We ran r²SCAN on B2Al5P7 (R3m) (at 6 GPa) and found that its mean electron effective mass is 0.38 m_e.